First-principles data

HSE06 + spin-orbit coupling predicts that the GaSb/HgₓCd₁₋ₓSe (x = 0.3125) heterojunction, coherently strained to (110)-oriented GaSb (remark: this method failed a lab check: barrier for electrons) has a conduction band step from the first layer to the second layer of -0.919 eV. HSE06 + spin-orbit coupling gives the In₀.₁₂₅Ga₀.₈₇₅As₀.₁₈₇₅P₀.₈₁₂₅/InₓAl₁₋ₓP (x = 0.1875) heterojunction, coherently strained to (001)-oriented GaP a conduction band step from the first layer to the second layer of -0.459 eV, a valence band step from the second layer to the first layer of 0.605 eV, a calculated E_g(first layer) of 1.926 eV and a calculated E_g(second layer) of 2.072 eV.